{"compound": "hydroxylated α-cristobalite SiO₂(101) (4.9 OH/nm², single silanols)", "system": "etch step (*O)3Si(NH2) + HCl(g) → (*O)2SiCl(NH2) + *OH (HCl breaking the Si-O back bond), A_cell = 1.63 nm²", "method": "rev-vdW-DF2//r2SCAN+rVV10", "remark": "not checked against measurements; a proton is already shared or passed in the adsorbed state", "ΔE_ads prior to reaction (< 0 when bound) [eV]": -0.80}